Computed values

KZrS2 (R-3m) by DFT-HSE06 → DOS near EF (about ±0.2 eV) 0.328 states/eV per atom, avg. Fermi velocity vF 6.297 10⁵ m/s
cubic Ta7Ir (Pm-3, #200) by DFT-PBEsol → DOS near EF (about ±0.2 eV) 0.850 states/eV per atom, Voigt–Reuss–Hill shear modulus 94.23 GPa, modulus of elasticity (Hill average) 249.3 GPa, C11 397.5 GPa, C12 153.2 GPa, C44 79.12 GPa
tetragonal NbWMo6 (P4/mmm, #123) by MS-B86bl → DOS near EF (about ±0.2 eV) 0.498 states/eV per atom
tetragonal CuIn5 (P4/mmm, #123) by DFT-PBEsol (remark: doubtful) → DOS near EF (about ±0.2 eV) 0.444 states/eV per atom
ScIrPdB2 (I-4m2) by r2SCAN+rVV10 → DOS near EF (about ±0.2 eV) 0.292 states/eV per atom
trigonal Ca2PdAu3In2 (P3m1, #156), biaxial ε∥ = +2%, (0001) plane by rev-vdW-DF2 → DOS near EF (about ±0.2 eV) 0.475 states/eV per atom
hexagonal CaAuAs (P-6m2, #187) by SCAN+rVV10 → DOS near EF (about ±0.2 eV) 0.252 states/eV per atom, avg. Fermi velocity vF 4.874 10⁵ m/s
TiMo2 (Fd-3m), on the lattice of ZrMo2 by DFT-PBEsol → DOS near EF (about ±0.2 eV) 0.608 states/eV per atom